Calculated properties

Q: What does HSE06-D3(BJ)//r2SCAN+rVV10 give for the reaction Al(PEt3)2* + 3 F* → Al vacancy + AlF3(PEt3)2(g) at a top Al atom (originally bonded to 3 O and 3 F) on fluorinated alpha-Al₂O₃(0001), 15.3 F/nm² (surface area of 1.37 nm² per cell) (remark: not checked against measurements; a state may be metastable)?
A: The desorption energy of the etch product is 2.85 eV.

Q: What does ωB97M-V//r2SCAN+rVV10 give for the reaction Hf(dmae)3* + F* → Hf vacancy + HfF(dmae)3(g) (dmae = 2-dimethylaminoethoxide) at a top Hf atom (originally bonded to 6 F; already out on the surface, 6.3 Å from its lattice site) on fluorinated monoclinic HfO2(-111), with 18.3 F per nm² (in a rebuilt form of the surface, 1.31 nm² cell) (remark: not checked against measurements; crowded by its periodic images; the surface has many rebuilt forms, and lower ones may exist; the surface is metastable, as it has a lower form)?
A: The desorption energy of the etch product is 3.98 eV.

Task: estimate the r2SCAN+rVV10 result for the reaction ZrBr3* + F* → Zr vacancy + ZrFBr3(g) at a top Zr atom (originally bonded to 6 F) on amorphous ZrF4 (1.39 nm² cell) (remark: not checked against measurements; a state may be metastable; one site of one small amorphous model).
Answer: desorption energy of the etch product 1.75 eV

Q: What does ωB97M-V//r2SCAN+rVV10 give for the reaction Zr(CH3CN)2* + 4 F* → Zr vacancy + ZrF4(CH3CN)2(g) at a top Zr atom (originally bonded to 6 F) on β-ZrF4(100) (1.54 nm² cell) (remark: not checked against measurements)?
A: The desorption energy of the etch product is 4.79 eV.

Q: What does rev-vdW-DF2//r2SCAN+rVV10 give for the reaction Al(PMe3)2* + 3 F* → Al vacancy + AlF3(PMe3)2(g) at a top Al atom (originally bonded to 6 F) on α-AlF3(01-12) at its sixfold site (1.92 nm² cell) (remark: not checked against measurements; a state may be metastable)?
A: The desorption energy of the etch product is 3.72 eV.